First-principles data

the reaction SiH3CH3* → SiH2CH3* + H* on Si-terminated PtSi(011) (axes b < a < c) precovered with 4.4 PF3 per nm² (1.58 nm² cell) was studied in r²SCAN+rVV10//rev-vdW-DF2 (remark: the same calculation in rev-vdW-DF2 missed its lab check on clean surfaces' barriers; the layer rearranges into a lower form than its reference; the layer has a lower arrangement that the search missed; counts from the reactant's rearranged layer; the search may have missed a lower arrangement of the layer), where its activation energy from the adsorbed reactant equals 0.46 eV.
Within rev-vdW-DF2, CHCCHCHCCH2C(a) → CHCCHCHC(a) + CH2C(a) on the iridium (100) surface (remark: this method missed its lab check) is found to have an activation energy from the adsorbed reactant of 1.16 eV.
Within r²SCAN+rVV10//rev-vdW-DF2, the reaction Mo(N(CH3)2)4* → Mo(N(CH3)2)3* + N(CH3)2* on Mo(321) precovered with 3.0 N(CH3)2 per nm² (1.67 nm² cell) (remark: the same calculation in rev-vdW-DF2 missed its lab check on clean surfaces' barriers) is found to have an activation energy from the adsorbed reactant of 0.26 eV and a transition-state energy referenced to the vapour-phase reactant of -2.24 eV.
Within optB88-vdW//rev-vdW-DF2, the reaction Co(tmeda)Cl2* → Co(tmeda)Cl* + Cl* on Si-terminated CoSi2(111) precovered with 5.4 CH3 per nm² (1.49 nm² cell, tmeda: tetramethylethylenediamine) (remark: the same calculation in rev-vdW-DF2 missed its lab check on clean surfaces' barriers; the surface itself rearranges; the barrier may be too low, as DFT didn't follow the whole path) is found to have an activation energy from the adsorbed reactant of 0.05 eV.
the reaction Al(EtCp)Cl* → AlCl* + (EtCp)* on Al/Ru-terminated RuAl(110) was studied in RPBE//rev-vdW-DF2 (remark: an adsorbate's ring lies on the surface, and has nearly left its metal), where its activation energy from the adsorbed reactant equals 0.09 eV.
Within RPBE//rev-vdW-DF2, the CH3CH(CH3)OH* → CH3CH(CH2)OH* + H* step on the (0001) facet of Ru precovered with 2.9 TMM per nm² (1.02 nm² cell, tmm: trimethylenemethane) (remark: the reactant is unbound in this method, so this means little) is found to have an activation energy from the adsorbed reactant of 2.75 eV.
decomposition of Hf(CH3)* to Hf* + CH3* on Si-terminated HfSi(210), axes b < c < a was studied in r²SCAN+rVV10//rev-vdW-DF2 (remark: the same calculation in rev-vdW-DF2 missed its lab check), where its activation energy from the adsorbed reactant equals 1.62 eV.
Within rev-vdW-DF2, the step Si(CH3)(CHCH2)* → SiCH3* + CH2CH* on the θ phase of CuAl2, (101) facet, Al/Cu-terminated (remark: this method missed its lab check; the surface itself rearranges) is found to have an activation energy from the adsorbed reactant of 0.63 eV.
Within optB88-vdW//rev-vdW-DF2, the reaction CHCHCCHCHCO* → CHCHCCHCH* + CO* on Rh(100) (remark: the same calculation in rev-vdW-DF2 missed its lab check) is found to have an activation energy from the adsorbed reactant of 0.53 eV.
Within r²SCAN+rVV10//rev-vdW-DF2, the reaction SiH2I2* → SiHI2* + H* on Si-terminated MnP-type RhSi(011) (axes b < a < c) precovered with 12.6 Si per nm² (1.58 nm² cell) (remark: the same calculation in rev-vdW-DF2 missed its lab check on clean surfaces' barriers; the search may have missed a lower arrangement of the layer) is found to have an activation energy from the adsorbed reactant of 0.32 eV, an activation energy of the reverse reaction from the separately adsorbed products of 1.30 eV and a transition-state energy referenced to the vapour-phase reactant of -0.34 eV.
the reaction Al(CH3CH(CH2)CH3)2(dmap)* → Al(CH3CH(CH2)CH3)(dmap)* + CH3CH(CH2)CH3* on Al-terminated Ni2Al3(10-11) (dmap: 1-dimethylamino-2-propoxide) was studied in optB88-vdW//rev-vdW-DF2 (remark: the same calculation in rev-vdW-DF2 missed its lab check), where its activation energy from the adsorbed reactant equals 0.46 eV and its transition-state energy referenced to the vapour-phase reactant equals -1.70 eV.
Within r²SCAN+rVV10//rev-vdW-DF2, the reaction SiH3CH3* → CH3* + SiH3* on Si-terminated C54-TiSi2(111) precovered with 10.3 CH3 per nm² (1.36 nm² cell) (remark: the same calculation in rev-vdW-DF2 missed its lab check on clean surfaces' barriers; the surface itself rearranges; the layer rearranges into a lower form than its reference; the layer has a lower arrangement that the search missed; counts from the reactant's rearranged layer; may include a further rebuilding of the surface; the barrier may be too low, as DFT didn't follow the whole path) is found to have an activation energy from the adsorbed reactant of 3.09 eV.
Within r²SCAN+rVV10//rev-vdW-DF2, the elementary step CCCHC(C)O* → CHCC* + CCO* over Al/Cu-terminated η2-CuAl(001) with lattice axes ordered b < c < a (remark: the same calculation in rev-vdW-DF2 missed its lab check; the surface itself rearranges; a much lower path may exist) is found to have an activation energy from the adsorbed reactant of 1.46 eV.
the reaction Hf(cyclo[CCHCHCHCH])(Cp)* → Hf(cyclo[CCHCHCHCH])* + (Cp)* on Hf/N-terminated HfN(100) was studied in r²SCAN+rVV10//rev-vdW-DF2 (remark: the same calculation in rev-vdW-DF2 missed its lab check; DFT didn't follow the whole path), where its activation energy from the adsorbed reactant equals 1.22 eV.
Within optB88-vdW//rev-vdW-DF2, the decomposition of SiH2I2* to SiH2I* + I* over Ni/Si-terminated NiSi(111) in the presence of preadsorbed atomic chlorine (6.9 atoms/nm²) (1.16 nm² cell) (remark: the same calculation in rev-vdW-DF2 missed its lab check on clean surfaces' barriers; it may split as it lands; the barrier may be too low, as DFT didn't follow the whole path) is found to have an activation energy from the adsorbed reactant of 1.41 eV.
Within rev-vdW-DF2, the reaction Cu(hfac)(vtms)* → Cu(hfac)* + vtms* on Cu(111) (hfac: hexafluoroacetylacetonate, vtms: vinyltrimethylsilane, SiC5H12) (remark: this method missed its lab check; only an estimate, as no saddle converged) is found to have an activation energy from the adsorbed reactant of 0.77 eV and a transition-state energy referenced to the vapour-phase reactant of -0.44 eV.
the reaction CNH* → CN* + H* on Al-terminated NiAl(100) was studied in r²SCAN+rVV10//rev-vdW-DF2 (remark: the same calculation in rev-vdW-DF2 missed its lab check), where its activation energy from the adsorbed reactant equals 1.82 eV.
the reaction Al(CH3)2ClF* → Al(CH3)2F* + Cl* on Al-terminated D023-ZrAl3(110) was studied in optB88-vdW//rev-vdW-DF2 (remark: the same calculation in rev-vdW-DF2 missed its lab check; the barrier may be too low, as DFT didn't follow the whole path), where its activation energy from the adsorbed reactant equals 0.56 eV.
H elimination from adsorbed SiHF to adsorbed SiF on Si-terminated ZrSi2(021) (lattice axes c < a < b) was studied in RPBE//rev-vdW-DF2 (remark: the barrier may be too low, as DFT didn't follow the whole path), where its activation energy from the adsorbed reactant equals 0.21 eV.
Within r²SCAN+rVV10//rev-vdW-DF2, the reaction Si2Cl6* → SiCl2SiCl3* + Cl* on Si-terminated tetragonal MoSi2(112) precovered with 4.8 Br per nm² (1.24 nm² cell) (remark: the same calculation in rev-vdW-DF2 missed its lab check on clean surfaces' barriers; the surface itself rearranges; the layer rearranges into a higher form than its reference, and a lower one may exist; the saddle is mainly another motion than the bond's breaking) is found to have an activation energy from the adsorbed reactant of 1.77 eV and a transition-state energy referenced to the vapour-phase reactant of 1.35 eV.
the reaction SiH3CH3* → CH3* + SiH3* on Ru/Si-terminated CsCl-type RuSi(110) precovered with 2.1 tmm per nm² (0.97 nm² cell, tmm: trimethylenemethane) was studied in RPBE//rev-vdW-DF2 (remark: it may split as it lands; the surface itself rearranges), where its activation energy from the adsorbed reactant equals 2.29 eV.